Simulation summary

Calculations on the surface reaction N2_ads → 2 N_ads at the Si/Ti-terminated (0001) surface of Ti5Si3 with rev-vdW-DF2 (remark: the program warned about an electronic state) yield a N-N distance in the transition state (breaking bond) of 1.83 Å, a magnitude of the transition state's imaginary frequency (rigid slab) of 483 cm-1, a net Bader charge on the adsorbate in the transition state of -2.38 e and a zero-point correction to the forward barrier of -0.05 eV. With rev-vdW-DF2, we obtain for N2H4* dissociation to 2 NH2* on Rh(111) pre-covered with 11.9 F atoms/nm² (A = 1.01 nm²) a N-N distance in the transition state (breaking bond) of 1.94 Å, a magnitude of the transition state's imaginary frequency (rigid slab) of 528 cm-1, a net Bader charge on the adsorbate in the transition state of 0.38 e and a zero-point correction to the forward barrier of -0.14 eV.